At the PBE0-1/3 level, LiLuNiPb (space group F-43m) (+1% biaxial strain in the (001) plane) (remark: doubtful: the k-points may have missed a band edge, or a crossing of bands) shows a calculated band gap of 1.00 eV. According to WC, CoCu₃ (space group Pm-3m) (spins up-up-down-down) has a calculated band gap of 0.00 eV. At the LDA+U level, Zn₄SnSiO₈ (space group P3m1) shows a calculated band gap of 1.46 eV. According to DFT (PBEsol), NiAl2 (space group Fm-3m) (on the lattice of NiSi2) has a calculated band gap of 0.00 eV. According to HISS, SrWNiAs₂ (space group I-4m2) has a calculated band gap of 0.00 eV. At the B1WC level, Hg₃BeS₂Se₂ (space group Cmm2) shows a calculated band gap of 0.94 eV. According to HSE06 hybrid DFT, a sheet of W3ZrS7Se has a calculated band gap of 0.00 eV. According to DFT (PBEsol), MgZnGa₂Al₂O₈ (space group Imm2) (-1.5% biaxial strain in the (001) plane) has a calculated band gap of 3.55 eV. At the HSE06 hybrid DFT level, BaAg₂TiTeS₂Se (space group P1) shows a calculated band gap of 1.92 eV. At the HSE06 hybrid DFT level, Al₅CuSe₆S₂ (space group R3m) shows a calculated band gap of 1.81 eV. According to HSE06+D3(BJ), C₁₄H₁₀N₄O₄ (space group P-1) (-2.4% uniaxial strain along [100], other dimensions held) has a calculated band gap of 4.21 eV. At the HSE06+D3 level, Mo₃S₄Se₂ (space group Cm) (+3% biaxial strain in the (001) plane, other dimensions held) shows a calculated band gap of 1.27 eV. At the HISS+SOC level, ZrIr₂Co (space group P4/mmm) (-3.6% biaxial strain in the (100) plane) shows a calculated band gap of 0.00 eV. According to B3PW91, LaTaN₂O (space group Fmmm) (+0.5% biaxial strain in the (100) plane) has a calculated band gap of 2.00 eV. When unstrained LaTaN2O (phase not stated) is measured, the optical gap is 2.0 eV (powder, diffuse reflectance onset). According to HSE12s, Zr₂HfTaC₂N₂ (space group C2/m) (on the lattice of Ti2HfTaC2N2) has a calculated band gap of 0.00 eV. At the DFT-LDA level, AuGe₄ (space group P3₁21) (on the lattice of IrGe4) shows a calculated band gap of 0.00 eV.